Calculated properties

monoclinic SeOF2 in P21/m; rVV10 (remark: without LO-TO splitting); ω_max(Γ) 963 1/cm
hexagonal Cs2AgAuTe2 in P-6m2, +1% uniaxial strain along [0001], other dimensions held; PET-OMat-S+D3(BJ) (machine-learned potential) (remark: without LO-TO splitting); ω_max(Γ) 141 1/cm